Calculations on a Zn atom (bonded to 4 O; 3.92 Å from the defect) at an O vacancy holding one H (charge +1; as H on metal; the missing O was bonded to 1 In and 2 Ga; nearest metals In at 2.0 Å, Ga at 2.7 Å, Ga at 2.9 Å, Zn at 3.2 Å and Zn at 3.3 Å) in low-density non-crystalline InGaZnO4 (mass density 4.75 g/cm³) with r²SCAN (remark: such values missed their lab check; a learned potential made the glass; includes a lasting rearrangement of the glass) yield an electric quadrupole interaction constant C_Q(⁶⁷Zn) of 25.2 MHz and a ηQ of 0.61.